First-principles data

Q: What does DFT (r2SCAN) give for tetragonal LaMg₈Cu₄ [No. 139]?
A: The absolute value of eQV_zz/h at the copper nucleus is 12.2 MHz and the max. NQR freq. (Cu) is 6.38 MHz.

Task: estimate the DFT (r2SCAN) result for rhombohedral Ca₃Ni₆Pd₂Pt [No. 166].
Answer: absolute value of eQV_zz/h at the palladium nucleus 71.0 MHz and max. NQR freq. (Pd) 21.3 MHz